H/Si(001)-(2×1), band of the twist of BH2 bonded to two Si (one mode per cell) at the reacting site after the step BH3(g) + H* → BH2* + H2(g) (at a surface Si atom), 2.4 nm² per periodic cell; rev-vdW-DF2 (remark: not checked against measurements; the product may have lower forms); IR band intensity per simulation cell (electric field along the surface normal): 0.0 km/mol
amorphous SiO2 with 4.1 OH/nm², band of the rock of CH3 bonded to N (mixed with the antisymmetric deformation of CH3 bonded to N; the highest in wavenumber of 4 such; one mode per cell) at the reacting site after the step O-H* + O-Hf(C5H5)(NMe2)2* → (O)2Hf(C5H5)(NMe2)* + HNMe2 (earlier: HfCp(NMe2)3 binds at O-H and loses NMe2 as HNMe2), 1.5 nm² per periodic cell; r2SCAN+rVV10 (remark: not checked against measurements; one small patch, and a learned potential made the glass; the product may have lower forms); IR band intensity per simulation cell (electric field along the surface normal): 1.3 km/mol
β-Si3N4(0001) with NH2 and NH coverages of 6.0 and 6.0 nm⁻², band of the Si-N stretch of NH2 bonded to Si (mixed with the motion of the slab's own bonds; 3 modes per cell) at the reacting site before the step N-H* + Hf(OMe)4 → N-Hf(OMe)3* + MeOH, 1.5 nm² per periodic cell; DFT (PBEsol) (remark: not checked against measurements); IR band intensity per simulation cell (electric field along the surface normal): 50 km/mol